Computed values

GGA-PBE gives MnZnP4 [P21/c] a lattice constant a of 8.964 Å, a lattice constant b of 7.324 Å, a lattice constant c of 7.659 Å and a β of the conventional cell of 102.4 °.
revTPSS predicts that 4H-SiC [P63mc, no. 186] (started as P63mc) (remark: doubtful: it includes the strain energy of another functional's geometry) has a formation energy of -0.37 eV/atom. As measured, it has a formation enthalpy of -66.6 kJ/mol (4H).
SevenNet-0 (machine-learned potential) predicts that SnWO5 [Pm] has a volume of 14.3 Å³/atom.
GGA-PBEsol predicts that InAu3 [P-6m2, no. 187] has a density of states within about 0.2 eV of the Fermi level of 0.262 states/eV per atom and an energy relative to the P-3m1 structure of 6.83 meV/atom.